{"formula": "an extra F atom in amorphous Ta36Si14N50", "case": "mean over cells, without zero-point energy", "xc": "RPBE on rescaled r²SCAN geometries", "remark": "not checked against measurements; a cell of the glass isn't fully settled; the settled glass's own saddles weren't calculated, which makes the barrier unsure; for H in metallic glasses such barriers are mostly above the measured ones; a learned potential made the glass", "Ea for permeation from F2(g) per atom [eV]": -0.85}
{"formula": "excess bromine atom in a-WSi2", "case": "avg. over cells, w/o ZPE", "xc": "r2SCAN meta-GGA", "remark": "not checked against measurements; leaves out a cell with no converged saddle; for H in metallic glasses such barriers are mostly above the measured ones; a learned potential made the glass", "Ea for permeation from Br2(g) per atom [eV]": 5.03}
{"formula": "excess oxygen atom in a-Hf41Si11N48", "case": "one supercell, rate-limiting saddle of the lowest-barrier percolating path, Si at 1.69 and 1.73 Å and Hf at 2.34 Å nearby, without ZPE", "xc": "PBEsol on rescaled r²SCAN geometries", "remark": "not checked against measurements; for H in metallic glasses such barriers are mostly above the measured ones; a learned potential made the glass", "overall activation barrier per atom for permeation from triplet O2 in the gas phase [eV]": -2.63, "diffusion activation energy ED [eV]": 2.88}
{"formula": "excess helium atom in a-Ti35Si22N43", "case": "in one cell, at the highest saddle of the easiest endless path, with nearby atoms Si 1.95, N 1.97, N 1.99, Si 2.09, N 2.25, Ti 2.34, Ti 2.93 Å away, without zero-point energy", "xc": "r2SCAN meta-GGA", "remark": "not checked against measurements; for H in metallic glasses such barriers are mostly above the measured ones; a learned potential made the glass", "solution energy plus diffusion barrier per atom, from He gas [eV]": 2.81, "diffusion activation energy ED [eV]": 2.28}